DFT results

- MgSb2(PO4)2(OH)2 [P1]: HSE06 with spin-orbit coupling theoretical band gap 4.8 eV
- Zr$_{3}$GaO [#63], (010)-oriented surface: DFT-LDA work function 3.8 eV
- ordered Sr$_{2}$Hg$_{0.125}$Zn$_{0.875}$P$_{2}$ [#1]: HSEsol cell volume per atom 25 Å^3/atom
- Ag$_{2}$CdSiTe$_{4}$ [#121]: DFT (r2SCAN) cell volume per atom 32 Å^3/atom
- Al$_{8}$Sb$_{7}$N [#216]: r2SCAN+rVV10 magnetic moment per atom 0.0 μB per atom
- Li$_{2}$Co$_{3}$NbO$_{8}$ [#212], $\mathrm{V_{O}}^{×}$: r2SCAN+rVV10 vacancy-induced Δμ$_{tot}$ 0.00 μB
- Na$_{2}$MgSiO$_{4}$ [#7], (010)-oriented surface: r2SCAN+rVV10 (remark: about 0.4 eV less on a face of like energy) semi-local DFT electron affinity (EA) 1.28 eV, semilocal ionisation potential IP = E$_{vac}$ − E$_{V}$ 5.83 eV
- Fe$_{5}$Ir$_{3}$ [#65]: DFT (r2SCAN) G-modulus 114 GPa, Young's modulus 295 GPa
- Pb$_{24}$O$_{23}$Se [#38]: HSE06+D3 bandgap calculated with spin–orbit coupling (SOC) 1.85 eV, ρ 9.45 g/cc, E$_{compound}$ − E$_{competing}$ phases 35 meV per atom
- Sc$_{3}$RuC$_{4}$ [#71]: r2SCAN, harmonic r2SCAN wavenumber of the lowest Γ-point optical phonon (negative when imaginary) 188 cm^-1, r2SCAN frequency of the highest-lying Γ phonon before the LO-TO correction 1145 cm^-1, lowest phonon frequency at cell-doubling wave vectors from r2SCAN (negative values denote imaginary modes) -137 cm^-1, largest imaginary phonon frequency (r2SCAN, given as negative, 0 if none) -137 cm^-1, maximum phonon energy ħω_max (r²SCAN) 1145 cm^-1
- Lu$_{2}$MgS$_{4}$ [#62]: DFT (r2SCAN) ρ 5.45 g/cc, E$_{compound}$ − E$_{competing}$ phases 77 meV per atom, E$_{coh}$ per atom 5.22 eV per atom
- MnCo5Ga2 [P4/mmm]: DFT (r2SCAN) max. atomic moment 3.32 μB, saturation magnetization 1.28 T, modulus of the electron spin polarization P(E$_{F}$) 2 %, FM stabilisation energy against the most favourable competing order 64 meV per magnetic atom
- La$_{8}$Sc$_{7}$VO$_{24}$ [#2]: hybrid DFT (HSE06) cell volume per atom 13 Å^3/atom
- HgGa4Sb4Te [R3m]: hybrid DFT (HSE06) theoretical smallest direct gap 0.45 eV, bandgap calculated with spin–orbit coupling (SOC) 0.18 eV, ρ 6.04 g/cc, E$_{compound}$ − E$_{competing}$ phases 7 meV per atom
- HfAs2 [Pnma]: DFT (r2SCAN) G-modulus 80 GPa, Young's modulus 198 GPa
- Tb(SO3)Cl [Pnma]: r2SCAN+rVV10 cell volume per atom 18 Å^3/atom
- Ba$_{7}$Ge(O$_{2}$)$_{8}$ [#1], ISPIN = 1: PBE0 ρ 5.32 g/cc
- ZnS [#186]: G₀W₀@r2SCAN theoretical G₀W₀ quasiparticle band gap 3.72 eV; vs experiment: ZnS (phase not stated): band gap = 3.68 eV (300 K)
- Li$_{32}$Ta$_{31}$MoO$_{64}$ [#8]: DFT (r2SCAN) ρ 9.51 g/cc, E$_{compound}$ − E$_{competing}$ phases 21 meV per atom, E$_{coh}$ per atom 6.35 eV per atom
- antiperovskite Dy$_{3}$InN, (210)-oriented surface: DFT (r2SCAN) work function 3.2 eV
- chalcopyrite AgGaS$_{2}$ [#122], (110)-oriented surface: DFT (r2SCAN) CH$_{4}$ adsorption energy ΔE$_{ads}$ in the molecular state from r2SCAN -0.10 eV
- LaTe$_{3}$ [#63]: r2SCAN+rVV10 cell volume per atom 32 Å^3/atom
- L12 TiRh$_{3}$: DFT (r2SCAN) E$_{form}$ -0.7 eV per atom
- Cu3Au4In [I4/mmm], (114) surface: DFT (r2SCAN) work function 4.8 eV